[PBEsol on HSE06 geometries] m-hafnium oxide, tungsten-for-hafnium substitution next to an oxygen interstitial, charge +1, spin 1/2, about C1 symmetry, nucleus: Hf with 8 O at 2.05 to 2.36 Å, 2.11 Å from the atom with the most spin (remark: this charge is never the stable one; the isotropic part lacks core polarization): A_iso(¹⁷⁷Hf) = -20.7 MHz, ¹⁷⁷Hf anisotropic hyperfine parameter b (A∥ = a + 2b) = -0.51 MHz